bare Ru(0001) surface, one impact of a neutral 50 eV Ar atom, perpendicular incidence, nominal impact point 0.1 Å from the topmost Ru, incidence axis 0.10 Å from Ru in the top layer and 1.48 Å from Ru 2.0 Å below that layer, T_s = 0 K, evaluated at the projectile's force maximum by PBEsol on r2SCAN geometries (remark: not checked against measurements; one trajectory, not a mean) -> PE vs. resting slab + distant projectile 35.88 eV
substrate-free graphene, one impact of a neutral 50 eV Ar atom, incidence angle 75° from the surface normal, impact parameters 1.77 and 1.39 Å to two top-layer C atoms, slab at 0 K, at peak force on the projectile by DFT-r2SCAN (remark: not checked against measurements; one trajectory, not a mean) -> PE vs. resting slab + distant projectile 3.13 eV
Si(100)-(2×1), with one H on each dimer atom, one impact of a neutral 50 eV Ar atom, incident at 75° from the normal, on a line that passes 1.61 Å from H 1.4 Å above the top and 0.75 Å from H 1.4 Å above the top, slab at 0 K, at the moment of the greatest force on the projectile by r2SCAN+rVV10 on r2SCAN geometries (remark: not checked against measurements; one trajectory, not a mean) -> PE vs. resting slab + distant projectile 8.50 eV
β-Si3N4(0001) surface with 6.0 NH2/nm² and 6.0 NH/nm², one impact of a neutral 50 eV Ar atom, incident along the normal, on a line that passes 1.55 Å from H 0.1 Å above the top and 0.40 Å from H 0.8 Å below the top, slab at 0 K, at the moment of the greatest force on the projectile by RPBE on r2SCAN geometries (remark: not checked against measurements; one trajectory, not a mean) -> PE vs. resting slab + distant projectile 15.65 eV
AlN(0001) with three of every four top Al atoms bonded to NH2 and the fourth to NH3, one impact of a neutral 25 eV Ar atom, along the surface normal, aiming point 0.1 Å from the uppermost Al atom, trajectory missing H 0.6 Å above the top by 0.75 Å and H 0.5 Å above the top by 0.90 Å, 0 K slab, at the instant of maximum force on the projectile by RPBE on r2SCAN geometries (remark: not checked against measurements; one trajectory, not a mean) -> PE vs. resting slab + distant projectile 8.81 eV
bare W(110) surface, one impact of a neutral 25 eV Ne atom, normal incidence, impact parameter 0.87 Å to a topmost W and 0.84 Å to a second W 2.1 Å below the top, T = 0 K, at maximum force on the projectile by DFT-r2SCAN (remark: not checked against measurements; one trajectory, not a mean) -> PE vs. resting slab + distant projectile 17.43 eV
(100) face of MgO with no adsorbed species, one impact of a neutral 25 eV Ar atom, incident along the normal, on a line that passes 0.62 Å from O at the top and 1.48 Å from Mg at the top, slab at 0 K, at the moment of the greatest force on the projectile by PBEsol on r2SCAN geometries (remark: not checked against measurements; one trajectory, not a mean) -> PE vs. resting slab + distant projectile 8.97 eV
bare (100) face of Ge with tilted dimers in p(2×2) periodicity, one impact of a neutral 25 eV Ar atom, impinging normally, impact parameters 1.00 Å (Ge, 1.6 Å below the top) and 1.57 Å (Ge, 3.0 Å below the top), slab 0 K, at the peak-force instant for the projectile by RPBE on r2SCAN geometries (remark: not checked against measurements; one trajectory, not a mean) -> PE vs. resting slab + distant projectile 11.70 eV
amorphous Al2O3 with fluorine, reconstructed, one impact of a neutral 25 eV H atom, normal incidence, impact parameter 1.32 Å to F (0.7 Å above the top) and 1.45 Å to Al (0.5 Å below the top), slab at 0 K, at the instant of peak force on the projectile by RPBE on r2SCAN geometries (remark: not checked against measurements; one trajectory, not a mean; a learned potential made the glass) -> PE vs. resting slab + distant projectile 12.76 eV
free monolayer of h-BN, one impact of a neutral 25 eV Ar atom, incident along the normal, on a line that passes 0.08 Å from N at the top and 1.38 Å from B at the top, slab at 0 K, at the moment of the greatest force on the projectile by DFT-r2SCAN (remark: not checked against measurements; one trajectory, not a mean) -> PE vs. resting slab + distant projectile 10.11 eV
clean Si0.5Ge0.5(100) p(2x2) slab with tilted dimers, one impact of a neutral 50 eV Ar atom, normal incidence, impact parameter 0.80 Å to a topmost Ge and 1.81 Å to a second Ge 1.5 Å below the top, T = 0 K, at maximum force on the projectile by RPBE on r2SCAN geometries (remark: not checked against measurements; one trajectory, not a mean) -> PE vs. resting slab + distant projectile 22.14 eV
bare Cu(111) surface, one impact of a neutral 25 eV F atom, θ = 0°, trajectory passing 0.71 Å from one outermost Cu and 1.90 Å from a second outermost Cu, substrate at 0 K, snapshot at the projectile's peak force by RPBE on r2SCAN geometries (remark: not checked against measurements; one trajectory, not a mean) -> PE vs. resting slab + distant projectile 12.06 eV
monoclinic-phase HfO2(-111) without adsorbates, one impact of a neutral 25 eV O atom, at normal incidence, lateral offsets 0.80 Å from O (1.2 Å down from the top) and 1.59 Å from Hf (1.2 Å down from the top), surface at 0 K, at F_max on the projectile by DFT-r2SCAN (remark: not checked against measurements; one trajectory, not a mean) -> PE vs. resting slab + distant projectile 7.55 eV
amorphous SiO2 with fluorine, reconstructed, one impact of a neutral 50 eV Ar atom, normal incidence, impact line 0.81 Å from a top F atom and 1.47 Å from a Si atom 1.3 Å below the top, slab at 0 K, at peak force on the projectile by r2SCAN+rVV10 on r2SCAN geometries (remark: not checked against measurements; one trajectory, not a mean; a learned potential made the glass) -> PE vs. resting slab + distant projectile 13.82 eV
monolayer WS2, one impact of a neutral 25 eV Ar atom, perpendicular incidence, impact site 0.1 Å from the centre of the largest hollow among the top atoms, path missing one top S by 1.73 Å and another top S by 1.87 Å, slab temperature 0 K, at the time of peak projectile force by RPBE on r2SCAN geometries (remark: not checked against measurements; one trajectory, not a mean) -> PE vs. resting slab + distant projectile 11.69 eV
monolayer MoS2, one impact of a neutral 5 eV F atom, incident along the normal, aimed at a point 0.1 Å from the highest Mo atom, on a line that passes 1.77 Å from S at the top and 1.80 Å from S at the top, slab at 0 K, at the moment of the greatest force on the projectile by PBEsol on r2SCAN geometries (remark: not checked against measurements; one trajectory, not a mean) -> PE vs. resting slab + distant projectile 2.36 eV